Computed values

[r²SCAN] 4H-silicon carbide, magnesium substituting for silicon complexed with an interstitial fluorine atom, 4H polytype, charge +1, C1 but nearly Cs symmetry, atom: the defect's Mg, with 1 F, 4 C and 3 Si as neighbours (remark: the ground state's spin is unsure): maximum eigenvalue of the atom's 3×3 on-site Hessian block (all other atoms frozen) = 24.7 eV/Å², on-site IFC (intermediate axis, other atoms fixed) = 14.7 eV/Å², smallest eigenvalue of the on-site force-constant matrix with all other atoms held fixed = 10.9 eV/Å²
[r²SCAN] molybdenite (molybdenum disulfide) [P6₃/mmc, no. 194], carbon substituting for sulfur complexed with fluorine substituting for sulfur, 2H polytype, at the measured lattice, charge -1, Cs symmetry, atom: the defect's C, with 3 Mo as neighbours: maximum eigenvalue of the atom's 3×3 on-site Hessian block (all other atoms frozen) = 21.6 eV/Å², on-site IFC (intermediate axis, other atoms fixed) = 17.4 eV/Å², smallest eigenvalue of the on-site force-constant matrix with all other atoms held fixed = 15.2 eV/Å²
[r²SCAN] alpha-alumina [R3̄c, no. 167], lithium substituting for aluminum, charge -2, C3 symmetry, atom: the defect's Li, with 6 O as neighbours: maximum eigenvalue of the atom's 3×3 on-site Hessian block (all other atoms frozen) = 6.69 eV/Å², on-site IFC (intermediate axis, other atoms fixed) = 6.65 eV/Å², smallest eigenvalue of the on-site force-constant matrix with all other atoms held fixed = 4.17 eV/Å²
[r²SCAN] diamond (carbon), substitutional beryllium dopant complexed with an interstitial hydrogen atom, charge 0, Cs symmetry, atom: the defect's H, with 1 C and 1 Be as neighbours (remark: may depend on the cell's size and k-points): maximum eigenvalue of the atom's 3×3 on-site Hessian block (all other atoms frozen) = 29.7 eV/Å², on-site IFC (intermediate axis, other atoms fixed) = 15.4 eV/Å², smallest eigenvalue of the on-site force-constant matrix with all other atoms held fixed = 2.79 eV/Å², harmonic zero-point energy difference (H minus D) = 100 meV
[r²SCAN] zincblende indium phosphide [F4̄3m, no. 216], phosphorus on the indium site complexed with phosphorus on the indium site, charge 0, C1 symmetry, atom: the defect's P with the longer distance to its nearest P, with 3 P as neighbours (remark: further local modes may be missing): maximum eigenvalue of the atom's 3×3 on-site Hessian block (all other atoms frozen) = 9.91 eV/Å², on-site IFC (intermediate axis, other atoms fixed) = 9.29 eV/Å², smallest eigenvalue of the on-site force-constant matrix with all other atoms held fixed = 6.81 eV/Å²
[r²SCAN] silicon-I, substitutional sulfur dopant complexed with an interstitial carbon atom, charge +1, Cs symmetry, atom: the defect's S, with 1 C and 2 Si as neighbours: maximum eigenvalue of the atom's 3×3 on-site Hessian block (all other atoms frozen) = 23.8 eV/Å², on-site IFC (intermediate axis, other atoms fixed) = 12.0 eV/Å², smallest eigenvalue of the on-site force-constant matrix with all other atoms held fixed = 4.03 eV/Å²
[r²SCAN] ferroelectric orthorhombic hafnium oxide, magnesium substituting for hafnium complexed with nitrogen substituting for oxygen, charge +2, at a 3-fold site of O, C1 symmetry, atom: the defect's N, with 2 O, 1 Mg and 1 Hf as neighbours: maximum eigenvalue of the atom's 3×3 on-site Hessian block (all other atoms frozen) = 43.2 eV/Å², on-site IFC (intermediate axis, other atoms fixed) = 27.7 eV/Å², smallest eigenvalue of the on-site force-constant matrix with all other atoms held fixed = 7.27 eV/Å²
[r²SCAN] BN (boron nitride) [F4̄3m, no. 216], carbon substituting for boron complexed with carbon substituting for boron, charge 0, C2v symmetry, atom: the other of the defect's two C, with 3 N and 1 C as neighbours: maximum eigenvalue of the atom's 3×3 on-site Hessian block (all other atoms frozen) = 49.2 eV/Å², on-site IFC (intermediate axis, other atoms fixed) = 48.1 eV/Å², smallest eigenvalue of the on-site force-constant matrix with all other atoms held fixed = 28.4 eV/Å²
[r²SCAN] 2H-WSe2 [P63/mmc], N on Se's site next to Nb on W's site, 2H polytype, at the measured lattice, charge -1, Cs symmetry, atom: the defect's N, with 2 W and 1 Nb as neighbours: maximum eigenvalue of the atom's 3×3 on-site Hessian block (all other atoms frozen) = 17.4 eV/Å², on-site IFC (intermediate axis, other atoms fixed) = 15.9 eV/Å², smallest eigenvalue of the on-site force-constant matrix with all other atoms held fixed = 15.3 eV/Å²
[r²SCAN] ZnTe [F-43m], P on Te's site next to interstitial H, charge 0, C3v symmetry, atom: the defect's H, with 1 P as neighbours (remark: the defect has a further local mode, which wasn't calculated): maximum eigenvalue of the atom's 3×3 on-site Hessian block (all other atoms frozen) = 17.9 eV/Å², on-site IFC (intermediate axis, other atoms fixed) = 0.96 eV/Å², smallest eigenvalue of the on-site force-constant matrix with all other atoms held fixed = 0.95 eV/Å², harmonic zero-point energy difference (H minus D) = 57 meV
[r²SCAN] argutite (germanium dioxide), nitrogen substituting for oxygen complexed with a vacancy on the oxygen sublattice, charge -1, C1 symmetry, atom: the defect's N, with 3 Ge as neighbours: maximum eigenvalue of the atom's 3×3 on-site Hessian block (all other atoms frozen) = 43.0 eV/Å², on-site IFC (intermediate axis, other atoms fixed) = 31.3 eV/Å², smallest eigenvalue of the on-site force-constant matrix with all other atoms held fixed = 6.55 eV/Å²
[r²SCAN] wurtzite ZnO [P63mc], Li on Zn's site next to Si on Zn's site, charge +1, Cs symmetry, atom: the defect's Si, with 4 O as neighbours (remark: further local modes may be missing): maximum eigenvalue of the atom's 3×3 on-site Hessian block (all other atoms frozen) = 41.9 eV/Å², on-site IFC (intermediate axis, other atoms fixed) = 38.0 eV/Å², smallest eigenvalue of the on-site force-constant matrix with all other atoms held fixed = 37.9 eV/Å²
[r²SCAN] CaF₂ (calcium fluoride) [Fm3̄m, no. 225], vacancy on the calcium sublattice complexed with an interstitial hydrogen atom, charge -1, C2v symmetry, atom: the defect's H, with 2 F and 1 Ca as neighbours: maximum eigenvalue of the atom's 3×3 on-site Hessian block (all other atoms frozen) = 7.26 eV/Å², on-site IFC (intermediate axis, other atoms fixed) = 5.63 eV/Å², smallest eigenvalue of the on-site force-constant matrix with all other atoms held fixed = 5.14 eV/Å², harmonic zero-point energy difference (H minus D) = 68 meV
[r²SCAN] wurtzite gallium nitride [P6₃mc, no. 186], boron substituting for gallium complexed with a native nitrogen interstitial, charge -1, Cs symmetry, atom: the defect's B, with 4 N as neighbours: maximum eigenvalue of the atom's 3×3 on-site Hessian block (all other atoms frozen) = 35.8 eV/Å², on-site IFC (intermediate axis, other atoms fixed) = 16.2 eV/Å², smallest eigenvalue of the on-site force-constant matrix with all other atoms held fixed = 11.2 eV/Å²
[r²SCAN] zinc-blende ZnSe [F-43m], In on Zn's site next to interstitial H, charge 0, C3v symmetry, atom: the defect's H, with 1 In as neighbours: maximum eigenvalue of the atom's 3×3 on-site Hessian block (all other atoms frozen) = 8.47 eV/Å², on-site IFC (intermediate axis, other atoms fixed) = 1.73 eV/Å², smallest eigenvalue of the on-site force-constant matrix with all other atoms held fixed = 1.73 eV/Å², harmonic zero-point energy difference (H minus D) = 52 meV
[r²SCAN] ZB gallium arsenide, oxygen substituting for arsenic complexed with an interstitial hydrogen atom, charge +2, Cs symmetry, atom: the defect's H, with 1 O as neighbours: maximum eigenvalue of the atom's 3×3 on-site Hessian block (all other atoms frozen) = 45.3 eV/Å², on-site IFC (intermediate axis, other atoms fixed) = 3.49 eV/Å², smallest eigenvalue of the on-site force-constant matrix with all other atoms held fixed = 0.86 eV/Å², harmonic zero-point energy difference (H minus D) = 87 meV